Simulation summary

Be–Ga pair (neutral atoms, isolated), zero of energy at infinitely separated atoms, lowest electronic state obtained; scalar-relativistic PBE0 (remark: not checked against measurements); interaction energy at a separation of 0.1 Å: 8753.5 eV; interaction energy at a separation of 0.125 Å: 6089.8 eV; interaction energy at a separation of 0.15 Å: 4421.2 eV; interaction energy at a separation of 0.2 Å: 2516.3 eV; interaction energy at a separation of 0.25 Å: 1548.0 eV; interaction energy at a separation of 0.3 Å: 1018.3 eV
F–Ti pair (neutral atoms, isolated), zero of energy at infinitely separated atoms, lowest electronic state obtained; scalar-relativistic ωB97M-V (remark: not checked against measurements); interaction energy at a separation of 0.125 Å: 9890.1 eV; interaction energy at a separation of 0.15 Å: 7225.2 eV; interaction energy at a separation of 0.2 Å: 4167.5 eV; interaction energy at a separation of 0.25 Å: 2593.6 eV; interaction energy at a separation of 0.3 Å: 1723.4 eV; interaction energy at a separation of 0.35 Å: 1210.8 eV
an isolated pair of neutral B and K atoms, lowest electronic state found, relative to the separate atoms; scalar-relativistic LDA (remark: not checked against measurements); interaction energy at a separation of 0.3 Å: 988.2 eV; interaction energy at a separation of 0.35 Å: 685.2 eV; interaction energy at a separation of 0.4 Å: 491.8 eV; interaction energy at a separation of 0.45 Å: 365.5 eV; interaction energy at a separation of 0.5 Å: 280.9 eV; interaction energy at a separation of 0.6 Å: 177.7 eV
C–Se pair (neutral atoms, isolated), zero of energy at infinitely separated atoms, lowest electronic state obtained; scalar-relativistic r2SCAN (remark: not checked against measurements); interaction energy at a separation of 0.4 Å: 843.3 eV; interaction energy at a separation of 0.45 Å: 602.6 eV; interaction energy at a separation of 0.5 Å: 440.3 eV; interaction energy at a separation of 0.6 Å: 250.2 eV; interaction energy at a separation of 0.7 Å: 152.0 eV; interaction energy at a separation of 0.8 Å: 94.29 eV
an isolated pair of neutral Na and Zr atoms, lowest electronic state found, relative to the separate atoms; scalar-relativistic LDA (remark: not checked against measurements); interaction energy at a separation of 1.8 Å: 3.232 eV; interaction energy at a separation of 2 Å: 1.264 eV; interaction energy at a separation of 2.2 Å: 0.191 eV; interaction energy at a separation of 2.4 Å: -0.441 eV; interaction energy at a separation of 2.6 Å: -0.794 eV; interaction energy at a separation of 2.8 Å: -0.999 eV
C–Ni pair (neutral atoms, isolated), zero of energy at infinitely separated atoms, lowest electronic state obtained; scalar-relativistic MP2 (remark: not checked against measurements; far from CCSD(T), as second order isn't enough); interaction energy at a separation of 1 Å: 12.77 eV; interaction energy at a separation of 1.1 Å: 4.043 eV; interaction energy at a separation of 1.2 Å: -1.667 eV; interaction energy at a separation of 1.3 Å: -5.215 eV; interaction energy at a separation of 1.4 Å: -7.128 eV
Ca–Ag pair (neutral atoms, isolated), zero of energy at infinitely separated atoms, lowest electronic state obtained; scalar-relativistic ωB97M-V (remark: not checked against measurements); interaction energy at a separation of 2 Å: 1.857 eV; interaction energy at a separation of 2.2 Å: 0.337 eV; interaction energy at a separation of 2.4 Å: -0.459 eV
Ar–Pt pair (neutral atoms, isolated), zero of energy at infinitely separated atoms, lowest electronic state obtained; scalar-relativistic PBE0 (remark: not checked against measurements; lacks spin-orbit coupling, which matters here); interaction energy at a separation of 1.6 Å: 8.579 eV; interaction energy at a separation of 1.8 Å: 2.843 eV; interaction energy at a separation of 2 Å: 0.828 eV; interaction energy at a separation of 2.2 Å: 0.286 eV; interaction energy at a separation of 2.4 Å: 0.248 eV; interaction energy at a separation of 2.6 Å: 0.143 eV
an isolated pair of neutral Sr and Ba atoms, lowest electronic state found, relative to the separate atoms; scalar-relativistic MP2 (remark: not checked against measurements); interaction energy at a separation of 1.4 Å: 70.87 eV; interaction energy at a separation of 1.5 Å: 50.90 eV; interaction energy at a separation of 1.6 Å: 37.26 eV; interaction energy at a separation of 1.8 Å: 20.14 eV; interaction energy at a separation of 2 Å: 11.14 eV; interaction energy at a separation of 2.2 Å: 6.574 eV
an isolated pair of neutral Y and Ta atoms, lowest electronic state found, relative to the separate atoms; scalar-relativistic ωB97M-V (remark: not checked against measurements); interaction energy at a separation of 0.35 Å: 9612.6 eV; interaction energy at a separation of 0.4 Å: 6592.8 eV; interaction energy at a separation of 0.45 Å: 4643.2 eV; interaction energy at a separation of 0.5 Å: 3295.6 eV; interaction energy at a separation of 0.6 Å: 1721.7 eV; interaction energy at a separation of 0.7 Å: 975.7 eV
Mn–Se pair (neutral atoms, isolated), zero of energy at infinitely separated atoms, lowest electronic state obtained; scalar-relativistic MP2 (remark: not checked against measurements); interaction energy at a separation of 0.9 Å: 171.5 eV; interaction energy at a separation of 1 Å: 104.9 eV; interaction energy at a separation of 1.2 Å: 41.48 eV; interaction energy at a separation of 1.3 Å: 25.62 eV; interaction energy at a separation of 1.4 Å: 15.68 eV; interaction energy at a separation of 1.5 Å: 9.386 eV
Sc–Ag pair (neutral atoms, isolated), zero of energy at infinitely separated atoms, lowest electronic state obtained; scalar-relativistic MP2 (remark: not checked against measurements); interaction energy at a separation of 0.7 Å: 555.2 eV; interaction energy at a separation of 0.8 Å: 324.1 eV; interaction energy at a separation of 0.9 Å: 197.5 eV; interaction energy at a separation of 1 Å: 124.5 eV; interaction energy at a separation of 1.1 Å: 79.95 eV; interaction energy at a separation of 1.2 Å: 51.75 eV